DFT results

O vacancy with 2 N in place of 2 O beside it near the interface of orthorhombic HfO2(100) on amorphous SiO2, 0.7 Å into the orthorhombic HfO2 from interface 1 by hybrid DFT (HSE06) (remark: one site in one model; involves a charge at which two N have bonded as N2 or its anion; the defect moves or rebonds away from this site; this method missed its lab check) → isotropic HFCC (14N) of the atom with the largest spin population, charge state +3 19.7 MHz